Calculated properties

RaBa₃Cu₂Si₂(001) surface (Pmmn)
functional: DFT-r2SCAN
specific surface energy: 0.27 J/m²

Cs2LiIr3Ga4 (I4/mmm), (001) surface
functional: DFT-PBE
specific surface energy: 0.02 J/m²

RhIrO₃(10-2) surface (P2₁/c)
functional: DFT-r2SCAN
specific surface energy: 1.77 J/m²

Th₃Sn₂(100) surface (P4/mbm)
functional: DFT-PBE
specific surface energy: 1.19 J/m²

ThCr2Si2-type SrPd₂Sb₂(105) surface
functional: r²SCAN+rVV10
specific surface energy: 0.78 J/m²

LiBeN(103) surface (P4/nmm)
functional: DFT-r2SCAN
specific surface energy: 1.17 J/m²

NaScPd₂(111) surface (Fm-3m)
functional: DFT-PBE
specific surface energy: 0.79 J/m²

HfZrReCu(111) surface (F-43m)
functional: r²SCAN+rVV10
specific surface energy: 2.31 J/m²

copper diselenide(101) surface (Pnnm)
functional: DFT-PBE
specific surface energy: 0.17 J/m²

L21 LaAg₂In(111) surface
functional: DFT-PBE
specific surface energy: 0.89 J/m²

BaThSc2Si2 (P4/nmm), (001) surface
functional: DFT-r2SCAN
specific surface energy: 0.16 J/m²

NaLa2H2S2 (R-3m), (0001) surface
functional: DFT-r2SCAN
specific surface energy: 0.49 J/m²

TlAcTe₂(111) surface (Fm-3m)
functional: r²SCAN+rVV10
specific surface energy: 0.46 J/m²

KNi₅TlS₂(001) surface (P4/mmm), alternate slab termination, spin-restricted
functional: DFT-PBE
specific surface energy: 0.58 J/m²

NbSnSb(100) surface (Fmmm)
functional: r²SCAN+rVV10
specific surface energy: 1.45 J/m²

Zr₅Al₄(0001) surface (P6₃/mcm)
functional: DFT-r2SCAN
specific surface energy: 1.93 J/m²

ZrIr₅Al₂(112) surface (P4/mmm)
functional: DFT-r2SCAN
specific surface energy: 2.46 J/m²

La3Al (Pm-3m), (221) surface
functional: DFT-PBE
specific surface energy: 0.82 J/m²

Ca2Au3 (Cmcm), (010) surface
functional: DFT-PBE
specific surface energy: 0.54 J/m²

Ge₅O₆F₈(010) surface (C2/m)
functional: r²SCAN+rVV10
specific surface energy: 0.15 J/m²

Mg₃PdPt₄(041) surface (Pbam)
functional: DFT-r2SCAN
specific surface energy: 1.46 J/m²

Th₂N₂S(01-11) surface (P-3m1)
functional: DFT-r2SCAN
specific surface energy: 0.89 J/m²

B₂PN(11-21) surface (P3m1)
functional: DFT-r2SCAN
remark: may be polar
specific surface energy: 0.12 J/m²

CaGe(010) surface (Cmcm)
functional: DFT-r2SCAN
specific surface energy: 0.53 J/m²